Simulation summary

compound  space group  case  method  calculated bandgap energy [eV]  measured
BaMgAlSn$_{2}$  #119  +0.75% [001]/[100] shear strain  HISS  0.00  -
V$_{5}$Si  #65  at 3 GPa  DFT (LDA)  0.00  -
chromium heminitride  #194  -  PBEsol+DMFT  0.00  Cr2N (P-31m): band gap = 0 eV (metallic, no gap)
RbOsF$_{6}$  #148  using the KOsF$_{6}$ cell parameters  r²SCANh  3.21  -
Ru$_{2}$Rh$_{4}$In$_{5}$Ga  #107  -  hybrid DFT (HSE06)  0.00  -
Pb$_{2}$GeSSe$_{5}$  #156  -  rVV10  0.00  -
Mg$_{3}$PBr$_{3}$  #6  using the Mg$_{3}$PCl$_{3}$ cell parameters  DFT-PBEsol  1.87  -
Y$_{2}$Rh$_{3}$Si  #166  -  HSE12s  0.00  -
silicon(IV) sulfide  #182  -  hybrid DFT (HSE06)  2.48  -
Cu$_{2}$HgSiSSe$_{3}$  #8  -  TASK  0.67  -
NbV$_{2}$Mo  #216  -  SCAN+rVV10  0.00  -
HfSeTe  #156  at 3 GPa  LDA (VWN)  0.00  -
perovskite Ti$_{3}$AlC  -  uniaxial strain ∥ [110]: +0.75%  HSEsol  0.00  -
In$_{2}$GaNSb$_{2}$  #156  (11$\bar{2}$0) biaxial strain, ε$_{∥}$ = +3%, ε$_{⊥}$ = 0  DFT (r2SCAN)  0.00  -
orthorhombic perovskite lanthanum gallium oxide  -  +1.5% isotropic strain within the (001) plane  hybrid DFT (HSE06)  5.28  unstrained LaGaO3 (orthorhombic perovskite, Pnma): band gap = 4.4 eV
Ba2SrAs2  P-3m1  -  hybrid DFT (HSE06)  0.95  -
Mg2ZnCdSe4  I-4  -  DFT (r2SCAN)  2.32  -
LuAg$_{2}$In  #225  -  LDA+SOC  0.00  -
B$_{3}$As$_{2}$Sb  #119  -  DD-RSH-CAM  1.43  -
indium orthotantalate  #65  uniaxial strain ∥ [100]: +1%  hybrid DFT (HSE06)  4.02  -
Ni$_{4}$Sn$_{5}$Ge$_{3}$  #215  uniaxial strain ∥ [001]: +1.6%  DFT (r2SCAN)  0.00  -
MgAg2SiS4  I-42m  at 4 GPa  hybrid DFT (HSE06)  2.86  -
Pd5SnAs  P4/mmm  -  hybrid DFT (HSE06)  0.00  -
C$_{4}$Nb$_{7}$Mo  #156  -  hybrid DFT (HSE06)  0.00  -